Computed values

* LaRhH6 [R-3m]: TASK electron effective mass 0.57 electron masses